Computed values

At the HSE level, Ra4NiRe2O12 [R-3m] shows a theoretical smallest valence-to-conduction band separation at the same k-point of 3.39 eV and a theoretical band gap with SOC of 3.31 eV. At the HSE level, ZnCrO4 [Cmcm] shows a theoretical smallest valence-to-conduction band separation at the same k-point of 3.38 eV and a theoretical band gap with SOC of 3.37 eV. According to HSE, NiV2O6 [P-31m] has a theoretical smallest valence-to-conduction band separation at the same k-point of 2.63 eV. According to HSE, Na2Cu7O2(SeO3)4Cl4 [P-1] has a theoretical smallest valence-to-conduction band separation at the same k-point of 3.21 eV. According to HSE, weberite-type Na2NiCrF7 has a theoretical smallest valence-to-conduction band separation at the same k-point of 5.41 eV. According to r2SCAN+rVV10, Rb2Li2ZrSe4 [C2/m] has a theoretical smallest valence-to-conduction band separation at the same k-point of 1.21 eV. At the HSE level, CoInNbS3 [P2_1/m] shows a theoretical smallest valence-to-conduction band separation at the same k-point of 0.79 eV. At the HSE level, CaGa2O4 [Fd-3m] shows a theoretical smallest valence-to-conduction band separation at the same k-point of 4.59 eV and a theoretical band gap with SOC of 4.55 eV.